DFT results

Formula, Symmetry, Case, Theory, Remark, Electron effective mass [m_e]
Pb3HfTi2O9, "P4/mmm, #123", -, GGA-PBEsol, -, 0.71
marcasite-type ruthenium diphosphide, "Pnnm, #58", "ε = +3% along [100], all other strain components zero", GGA-PBEsol, -, 0.62
cubic LaAlO3, Pm-3m, +1.12% shear strain between [001] and [110], GGA-PBEsol, -, 0.52
rutile manganese difluoride, -, -, GGA-PBE, -, 0.52
ordered TiPtGe0.5Si0.5, "P-4m2, #115", -, GGA-PBEsol, doubtful, 0.54
NiZnTi2O6, R3, -, GGA-PBEsol, doubtful, 2.85
H2TaNbO6, C2/c, -, PW91, -, 2.32
CaGa2SnO6, "R-3, #148", P = 3 GPa, r²SCAN, -, 0.36
Ca3SnI8, "P3m1, #156", (0001) in-plane biaxial strain of +1%, rev-vdW-DF2, -, 0.41
hafnium dioxide, -, 2D sheet, GGA-PBE, -, 1.51
TiSiC2, "P3m1, #156", "P3m1 configuration, 38% heteroatomic pairs", r²SCAN, -, 1.08
ZnGaAlO4, "Imma, #74", -, PBE+D3(BJ), -, 0.29
La2YLuO6, "P3m1, #156", uniaxial strain ε = +1% along [11-20], revPBE, doubtful, 1.77
SnGe3Se4, Pm, +0.75% biaxial strain in the (001) plane, LDA, doubtful, 0.24
SnWO5, "Cm, #8", (001) in-plane biaxial strain of +0.75%, r²SCAN, -, 1.70
ordered In0.25Ga0.75Se0.25S0.75, "P3m1, #156", -, r2SCAN+D3(BJ), -, 0.19
ordered Hf0.25Zr0.75O2, "Amm2, #38", applied [001]–[010] shear of +5.4%, GGA-PBEsol, -, 0.80
NaAsSSe, R3m, -, revPBE+D3(BJ), -, 0.18
SrZnSn2O6, "R3, #146", at the lattice parameters of ZnCdSn2O6, GGA-PBE, -, 0.23
ordered Sn0.75Si0.25C, "P-43m, #215", -, WC, -, 0.55
bismuth trioxide, "Fd-3m, #227", -, rev-vdW-DF2, -, 0.59
InGa3Se4, P3m1, -, optB86b-vdW, -, 0.09
Zn3SSeTe, "P3m1, #156", -, RPBE, -, 0.10
InGaAl2O6, Cm, "-3% uniaxial strain along [100], other dimensions held", GGA-PBE, -, 0.28